Crystal & Symmetry & Theory & Result \\
\hline
AlOY(001) & P4/nmm, No. 129 & DFT-r2SCAN & surface energy σ 1.0 J m⁻² \\
Ba$_{4}$Br$_{6}$Fe$_{4}$Hf$_{2}$O$_{16}$PbSr$_{4}$ & P$\bar{4}$m2, No. 115 & r2SCAN+U & modulus of elasticity in shear 28 GPa; E-modulus 71 GPa \\